First-principles data

* gaseous TiFCl2, name: dichlorofluorotitanium: binary-encounter-Bethe (BEB) theory on G0W0 levels//ωB97X-D3(BJ) (remark: not checked against measurements) k<sub>iz</sub> (Maxwellian, T<sub>e</sub> = 2 eV) 1.7e-16 m³/s, k<sub>iz</sub> (Maxwellian, T<sub>e</sub> = 3 eV) 1.7e-15 m³/s, k<sub>iz</sub> (Maxwellian, T<sub>e</sub> = 5 eV) 1.3e-14 m³/s, k<sub>iz</sub> (Maxwellian, T<sub>e</sub> = 10 eV) 7.3e-14 m³/s
* Al<sub>2</sub>O<sub>3</sub> on the As-terminated (001) face of In<sub>0.5</sub>Ga<sub>0.5</sub>As, As atom (bonded to 1 Ga at 2.45 Å, 1 Al at 2.58 Å and 1 In at 2.67 Å; 1.7 Å from the defect's centre; 0.8 Å into the In0.5Ga0.5As from the interface) at an As dangling bond (backed by one Al, one Ga and one In) with added F (charge -2; 0.1 Å into the In0.5Ga0.5As from the interface) in a stack: r²SCAN ΔSCF on HSE06 geometries (remark: atoms' shifts narrowly missed their lab check; one small model of the interface; the alloy is an ordered stand-in; the passivant doesn't stay bonded at the defect; the defect has rebonded away from its first site) As 3d binding energy shift referenced to the average in the interior of defect-free In<sub>0.5</sub>Ga<sub>0.5</sub>As -0.84 eV
* indium substituting for hafnium near the interface of amorphous HfO<sub>2</sub> on amorphous In<sub>3</sub>GaZn<sub>2</sub>O<sub>8</sub>, distance to interface 2 = 5.6 Å, in a-HfO<sub>2</sub>, O coordination number 6: DFT-HSE06 (remark: one site in one model; involves a charge at which the stack's own anions bond to each other; this method missed its lab check) U_eff (q = 0) -0.39 eV
* monoclinic hafnium oxide (space group P2<sub>1</sub>/c, No. 14), Hf-site Si neighboring Hf-site Si, overall spin moment 0 μB when the defect charge is 0, 1 μB when it is -1: HISS (remark: one charge is never the lowest (negative U); one vibration describes it poorly; the host also self-traps holes; such values missed their lab check) PL FWHM (0 K, hole capture, initial charge -1) 0.45 eV
* Ru<sub>2</sub>Si (space group Pnma, No. 62), freestanding [010]-oriented nanowire, 0.79 nm in diameter,, 15 atoms/cell, cell formula Ru<sub>10</sub>Si<sub>5</sub>: RPBE on rescaled r²SCAN geometries (remark: this method missed its lab check on elements' work functions) work function 4.35 eV
* the aqueous cleavage of the Ge-Si bond of Ge(OH)2-Si on an edge of a ten-atom cage cut from silicon and capped with H, as on a (100) face, with Si elsewhere (a cluster model of SiGe) by HF, 3 further explicit waters, etchant at 1 mol/L, associative path: ωB97M-V/SMD//B3LYP-D4 (remark: this method missed its lab check; ωB97M-V's barriers for Ge and SiGe are far above those from measured etch rates) contribution of the gas-phase electronic energy to Δ‡G at T = 25 °C 95.0 kJ/mol, continuum solvation contribution to the Gibbs energy of activation at 25 °C -6.4 kJ/mol, ΔZPE‡ at 25 °C -10.5 kJ/mol, thermal enthalpy component of the free energy barrier at 25 °C -0.1 kJ/mol, entropy correction (-TΔS) to the Gibbs activation energy at 25 °C 50.6 kJ/mol
* H-terminated Si(110) except at the reaction site, reaction SiHCl3(g) → SiCl3* + H* (dissociative adsorption) at two top atoms that face each other across a trough (bare Si and bare Si), 1.25 nm² surface cell: r²SCAN+rVV10 (remark: not checked against measurements) adsorption energy of the reactant before it reacts (negative values mean binding) -0.31 eV, reaction energy ΔE, separated reactants → product -2.30 eV
* a-InGaZnO (In:Ga:Zn = 1:3:2), O atom (bonded to 3 Ga and 1 Zn; to 2 Ga and 1 Zn without the defect; 2.45 Å from the defect) at interstitial H (charge -1; as H on metal; nearest metals Ga at 1.8 Å, Zn at 1.8 Å, Zn at 2.8 Å, In at 2.9 Å and Ga at 3.1 Å): DFT-r2SCAN (remark: such values missed their lab check; a learned potential made the glass; usually not the lowest form at this charge) ¹⁷O QCC (C_Q) 3.64 MHz, electric field gradient asymmetry parameter 0.42
* bare (110)-oriented molybdenum surface, surface Mo atom (bonded to H and 10 Mo, and to C of the adsorbate; 0.1 Å above the adsorbate-free surface's top heavy atom; one of 2 alike) beside reacted SiH2(NEt2)2 (split into C8H21N2Si (on Mo) and H (on Mo)), adsorbed at a surface density of 0.65 × 10¹⁴ per cm²: r²SCAN on r²SCAN+rVV10 geometries (remark: other products may be lower) ground-state Bader charge of Mo 0.29 e, Bader charge on Mo in the core-hole state, including the charge of the hole -0.16 e
* tetragonal SrTiO3 (space group I4/mcm), Mg on Ti's site next to a vacancy of O, charge 0, on the O site with 2 Ti at 1.96 Å and 4 Sr at 2.76 Å, atom: O with 1 Ti at 1.86 Å, 1 Mg at 1.99 Å and 4 Sr at 2.67 to 2.89 Å, 2.0 Å from the defect: PBEsol ΔSCF on r²SCAN geometries (remark: such values missed their lab check) O 1s binding energy shift with respect to the corresponding site in the pristine bulk -0.09 eV, O 1s binding energy minus its site-averaged value in the defect-free lattice -0.09 eV
* cubic boron arsenide (space group F-43m, No. 216), B-site Be neighboring a missing As atom, most stable configuration of each charge state: DFT-HSE06 (remark: not checked against measurements) minimum principal component of the elastic dipole tensor for q = 0 (positive = expansive) -7.1 eV, P<sub>2</sub> (q = 0), elastic dipole tensor eigenvalue with P<sub>1</sub> ≤ P<sub>2</sub> ≤ P<sub>3</sub> (positive for expansion) 0.4 eV, largest eigenvalue of the defect force-dipole tensor at charge 0 (positive when the defect expands the lattice) 0.4 eV
* rutile germanium dioxide, Ge-site Cu, charge 0, spin 3/2, about Cs symmetry, nucleus: O with 3 Ge at 1.87 to 1.93 Å, 4.44 Å from the atom with the most spin, mean of 2 alike: DFT-HSE06 a<sub>iso</sub>(¹⁷O) -1.00 MHz, ¹⁷O dipolar hyperfine coupling T (A∥ = a<sub>iso</sub> + 2T) -1.78 MHz, ¹⁷O quadrupole coupling constant 7.62 MHz, asymmetry parameter η 0.06, Voronoi atomic spin population ρ 0.025 electrons, N<sub>s</sub>↑ − N<sub>s</sub>↓ in the atom's PAW sphere 0.001 electrons